Simulation summary

Compound & Symmetry & Case & Method & Density of states within about 0.2 eV of the Fermi level [states/eV per atom] \\
\hline
(010) MoWNb surface & Fmm2, no. 42 & 4.5 Å slab & DFT-PBEsol & 1.072 \\